Crystal & System & Method & Remark & Core-level Al 2p3/2 binding-energy shift (relative to the substrate's own line) [eV] \\
\hline
bare α-Al2O3(0001) & surface Al atom (bonded to 3 O, and to F of the adsorbate; 0.5 Å above the adsorbate-free surface's top heavy atom; one of 2 alike) beside reacted SiF2 (split into Si (on O) and 2 × F (on Al)), coverage 0.73 per nm² & HSE06 ΔSCF on r²SCAN+rVV10 geometries & its lab check passed, but had no case like this; other products may be lower & -0.35 \\